Formula; Space group; System; Functional; Remark; Result; experimental value
lithium fluoride (LiF); -; neutral missing lithium atom (VLi), 32-atom simulation cell; r2SCAN; -; "calculated largest E_g near the Fermi energy 10.58 eV; calculated occupied-unoccupied gap 0.000 eV"; undoped LiF (NaCl structure, Fm-3m): band gap 13.6 eV
tin sulfide (SnS); P4/nmm; (001)-oriented surface, slab thickness = 17.2 Å; LDA; -; E_vac − E_VBM 4.46 eV; SnS (Pnma): ionisation energy 4.71 eV (single crystal, 300 K, XPS)
gold antimonide (Au3Sb2); Pbam; -; LDA; doubtful: it includes the strain energy of another functional's geometry; formation enthalpy 0.07 eV per atom; -
gamma′-TaCo3; -; tin substitutional on tantalum (SnTa), 1/8 substitution; optPBE-vdW; -; density of states N(E) averaged over approximately E_F ± 0.4 eV 1.197 states/eV per atom; -
yttrium copper oxide (Y2CuO4); Cmce; zirconium substitutional on yttrium (ZrY), 1/8 substitution; rev-vdW-DF2; -; density of states N(E) averaged over approximately E_F ± 0.4 eV 0.124 states/eV per atom; -
MoFeRhNi intermetallic; I-4m2; neutral molybdenum antisite on the nickel site (MoNi), 36-atom host supercell, chemical potentials taken from the elemental phases; SOGGA11; doubtful: it includes the strain energy of another functional's geometry; formation energy 0.97 eV; -
Zr5NO2; -; (110)-oriented film, ca. 10 Å thick, in the ordered crystal's own setting, outermost O sites occupied by Se; PBEsol; -; density of states N(E) averaged over approximately E_F ± 0.2 eV 0.733 states/eV per atom; -
ScIn3AlN5; Imm2; (100) surface, 6.9 Å film; LDA; -; calculated electronic band gap 0.67 eV; -
In4P2AsSb; Amm2; selenium substitutional on arsenic (SeAs) (site 2 of 2), 1/4 substitution; HSE06; -; "calculated largest E_g near the Fermi energy 0.220 eV; calculated occupied-unoccupied gap 0.000 eV"; -
KAlSeTe; I2_12_12_1; -; PET-OMAD-S (machine-learned potential); -; formation enthalpy -0.88 eV per atom; -
V2Co2Au intermetallic; P4/mbm; -; rev-vdW-DF2; -; density of states N(E) averaged over approximately E_F ± 0.2 eV 1.087 states/eV per atom; -
RhPt3 intermetallic; Pm-3m; -; HSE06; -; calculated electronic band gap 0.00 eV; -
BaMgAg2In2; P-3m1; Pb substituting for In, 25% Pb; M06-SX; -; density of states N(E) averaged over approximately E_F ± 0.4 eV 0.347 states/eV per atom; -
Cu5Ag4 intermetallic; I4/mmm; -; BEEF-vdW; doubtful: it includes the strain energy of another functional's geometry; formation enthalpy 0.11 eV per atom; -
Co2NiAg; P4mm; (110) surface, 5.5 Å film; AM05; -; work function 4.38 eV; -
W2Mo5; I4/mmm; (001) surface, 11.0 Å film; r2SCAN+SOC; -; surface energy γ 3.52 J m-2; -
Sc6Sb2As3Te; C2/m; neutral missing scandium atom (VSc) (next to 3 As, 1 Sb and 2 Te), 36-atom simulation cell; PBEsol; -; density of states N(E) averaged over approximately E_F ± 0.4 eV 0.235 states/eV per atom; -
ZrIr2Cu; P4/mmm; neutral C interstitial, 32-atom cell, from the pure elements; mBEEF; doubtful: it includes the strain energy of another functional's geometry; formation energy 0.03 eV; -
Pt3Au intermetallic; Pmmm; -; r2SCAN; -; density of states N(E) averaged over approximately E_F ± 0.4 eV 1.176 states/eV per atom; -
Mn5Co3; Cmmm; neutral Co vacancy (next to 4 Co and 8 Mn), 32-atom cell, Co-rich; PBEsol; doubtful: the reference from which the result counts may be unsound; formation energy 2.60 eV; -
HgZn3S3Te; Cm; -; HSE06; -; "calculated largest E_g near the Fermi energy 0.901 eV; calculated occupied-unoccupied gap 0.901 eV"; -
Sb2AsTeS; C2/m; -; r2SCAN+D3(BJ); -; volume 27.7 Å³ per atom; -
Ti2NbIn intermetallic; Fm-3m; -; rMS-RPBEl; -; density of states N(E) averaged over approximately E_F ± 0.4 eV 0.932 states/eV per atom; -
iron aluminum silicide (Fe2Al3Si); Fd-3m; gold substitutional on iron (AuFe), 1/8 substitution; PBEsol; -; "density of states N(E) averaged over approximately E_F ± 0.4 eV 0.558 states/eV per atom; electron spin polarization in an energy window around E_F -4.31 %; net magnetic moment of the simulation cell (spin only) 1.004 Bohr magnetons; maximum atom-resolved spin moment 0.191 Bohr magnetons"; -
WSTe; P-6m2; phosphorus substitutional on tellurium (PTe), 1/8 substitution; LDA; doubtful: it includes the strain energy of another functional's geometry; energy of substitution -0.12 eV; -
calcium indium lead bromide (CaIn2PbBr6); R3; -; LDA; doubtful; conduction-band effective mass 1.15 m₀; -
Ag3Sn intermetallic; P6_3/mmc; (0001)-oriented surface, slab thickness = 9.5 Å; r2SCAN; -; work function 4.35 eV; -
titanium nickel tin sulfide (TiNiSnS3); P2_1/m; 2D sheet, 1-layer-thick film; HSE06; doubtful: it includes the strain energy of another functional's geometry; formation enthalpy -0.81 eV per atom; -
InSn3; P-6m2; (11-20) surface, 6.6 Å film; r2SCAN; doubtful: the k-mesh, or the interpolation on it, may be too coarse; density of states N(E) averaged over approximately E_F ± 0.2 eV 0.351 states/eV per atom; -
BiAsSe (110) surface; Pnma; slab thickness = 5.2 Å; PBEsol; -; calculated electronic band gap 0.55 eV; -
Cd2ZnSSe2; Pm; neutral Zn vacancy (next to 2 S and 2 Se), 48-atom cell; HSE06; -; "calculated largest E_g near the Fermi energy 1.782 eV; calculated occupied-unoccupied gap 0.000 eV"; -
TaIr intermetallic; Pmma; vanadium substitutional on iridium (site 2 of 2), x_V = 16.7%; r2SCAN; -; density of states N(E) averaged over approximately E_F ± 0.4 eV 0.673 states/eV per atom; -